Computed values

compound; symmetry; system; theory; remark; result
monoclinic Al3InP4; Pm, no. 6; neutral point defect H_{i}, supercell size: 32 atoms, reference: pure elements; r2SCAN+D3(BJ); -; defect formation energy 1.8 eV
cubic Cu4IrNb; F-43m, no. 216; neutral point defect Cu_{Ir}, 24-atom supercell; r2SCAN+SOC; -; density of states N(E) averaged over approximately EF ± 0.4 eV 0.419 states/eV per atom
rhombohedral InAu2Ba; R-3m, no. 166; neutral point defect In_{i}, 32-atom supercell; r2SCAN+SOC; -; density of states N(E) averaged over approximately EF ± 0.4 eV 0.522 states/eV per atom
trigonal Zn6CuZr2; P-3m1, no. 164; -; PBEsol; -; mean atomic volume 15 Å³ per atom
Bi3SbS6; -; film, in (110) orientation,, around 8 Å in thickness, indices relative to the ordered structure's axes, outermost S exchanged for Te; HSE06; -; calculated direct band gap 1.036 eV
tetragonal Rh5NbMg4; P4/mmm, no. 123; -; LDA; doubtful: it includes the strain energy of another functional's geometry; ΔHf -0.5 eV per atom
AlB2-type YSi2; -; point defect Sb_{Si}, 1/24 substitution; PBEsol; -; density of states N(E) averaged over approximately EF ± 0.4 eV 0.513 states/eV per atom
orthorhombic NbTaGe(001) surface; Pnma, no. 62; 12.7-Å-thick slab; r2SCAN+SOC; -; electron work function 4.3 eV